Computed values

CdBeS2 (I-42d, tetragonal), lithium at the beryllium position (Li(Be)) by the study of a defect (r2SCAN+rVV10, against HSE06's band edges, with one trapped carrier's self-interaction removed) → E_form (mid-gap Fermi level, growth conditions favoring the defect) 0.10 eV
CuAlP4 (P41), interstitial H by the study of a defect (r2SCAN+rVV10, against HSE06's band edges) → E_form (mid-gap Fermi level, growth conditions favoring the defect) 1.69 eV, H⁺ interstitial formation energy at the valence band edge 0.90 eV
AgAlSeS (Pna21), Be on Al's site by the study of a defect (r2SCAN+rVV10, against HSE06's band edges, with one trapped carrier's self-interaction removed) → E_form (mid-gap Fermi level, growth conditions favoring the defect) 0.37 eV
CsLaMgTe2S (Cmc2_1, orthorhombic), lithium at the magnesium position (Li(Mg)) by the study of a defect (r2SCAN, against HSE06's band edges, with one trapped carrier's self-interaction removed) → E_form (mid-gap Fermi level, growth conditions favoring the defect) -0.26 eV